Simulation summary

Formula & Space group & Theory & Remark & Result \\
\hline
Mg-Cu-Ag-Al compound MgCuAgAl & F-43m & DFT (r2SCAN) & - & elastic stiffness constant C$_{11}$ 125 GPa; elastic stiffness constant C$_{12}$ 84.8 GPa; elastic stiffness constant C$_{44}$ 70.2 GPa \\
Ra2MnUO6 & Fm-3m & r2SCAN+U & - & modulus of the Mn atomic spin moment with SO coupling 4.23 μB; modulus of the U atomic spin moment with SO coupling 0.17 μB; total spin magnetic moment with spin-orbit coupling 4.98 μB per formula unit \\
K$_2$TcBrCl$_5$ & I4mm & r2SCAN+rVV10 & - & effective mass of electrons 2.10 m₀ \\
Ta-Ni-Ga compound Ta$_2$Ni$_9$Ga & P4/mmm & DFT (r2SCAN) & - & formation energy from the elements -0.30 eV per atom \\
LaInGa & Imma & DFT (r2SCAN) & - & average Bader volume of La 25.5 Å³; average Bader volume of In 29.8 Å³; average Bader volume of Ga 25.4 Å³ \\
Mn-Au-Sn compound MnAu$_6$Sn & C2/m & DFT (r2SCAN) & - & density of states at the Fermi energy 0.30 per eV per atom \\
indium telluride (In$_7$Te) & Fm-3m & DFT (r2SCAN) & elastically unstable & crystal density 6.91 g/cm^3 \\
Y-Ir-In-Ga compound YIrIn$_4$Ga & P4/mmm & DFT (r2SCAN) & - & imaginary part of the interband dielectric function at 0.5 eV 49; imaginary part of the interband dielectric function at 0.75 eV 44; imaginary part of the interband dielectric function at 1 eV 33; imaginary part of the interband dielectric function at 1.25 eV 27; imaginary part of the interband dielectric function at 1.5 eV 25; imaginary part of the interband dielectric function at 2 eV 24 \\
Ti-Fe-Pd compound Ti$_2$FePd$_9$ & P4/mmm & DFT (r2SCAN) & - & ⟨q$_{Bader}$⟩(Ti) 1.59 e; ⟨q$_{Bader}$⟩(Fe) 0.83 e; ⟨q$_{Bader}$⟩(Pd) -0.45 e \\
barium cobalt osmium oxide (BaCoOsO$_6$) & P312 & r2SCAN+U & - & energy above the convex hull 27 meV/atom; crystal density 6.32 g/cm^3; spin-orbit-corrected formation energy per atom -1.714 eV per atom \\
rubidium erbium protactinium sulfide (Rb$_3$Er$_3$PaS$_8$) & R-3m & r2SCAN+rVV10 & - & nearest-neighbour Er–S distance 2.72 Å; nearest-neighbour Pa–S distance 2.74 Å; nearest-neighbour Rb–S distance 3.32 Å \\
Cs$_2$Pt(CN)$_4$ & Imma & hybrid DFT (HSE06) & - & calculated min. direct gap 3.99 eV; calculated band gap with SOC 3.75 eV; calculated smallest same-k valence-to-conduction gap with SOC 3.75 eV \\
C$_2$H$_6$ClCuSe & P2$_1$/c & r2SCAN+rVV10 & - & elastic stiffness constant C$_{11}$ 19.1 GPa; elastic stiffness constant C$_{12}$ 14.1 GPa; elastic stiffness constant C$_{13}$ 11.1 GPa; elastic stiffness constant C$_{22}$ 27.0 GPa; elastic stiffness constant C$_{23}$ 9.4 GPa; elastic stiffness constant C$_{33}$ 29.8 GPa \\
strontium cobalt niobium oxide (Sr$_3$CoNbO$_7$) & Cm & r2SCAN+U & - & average Bader volume of Sr 16.6 Å³; average Bader volume of Co 7.7 Å³; average Bader volume of Nb 8.6 Å³; average Bader volume of O 13.9 Å³ \\
Cs2ReBr6 & Fm-3m & r2SCAN+rVV10 & - & 5p orbital population per Cs atom (occupied states) 6.0; Cs 5p-band center vs. VBM (occupied states) -7.10 eV; 5d orbital population per Re atom (occupied states) 5.1; Re 5d-band center vs. VBM (occupied states) -2.77 eV; 4p orbital population per Br atom (occupied states) 5.4; Br 4p-band center vs. VBM (occupied states) -2.16 eV \\
CaPbSn2Cl8 & P-1 & r2SCAN+rVV10 & - & nearest-neighbour Sn–Cl distance 2.62 Å; nearest-neighbour Ca–Cl distance 2.74 Å; nearest-neighbour Pb–Cl distance 2.86 Å \\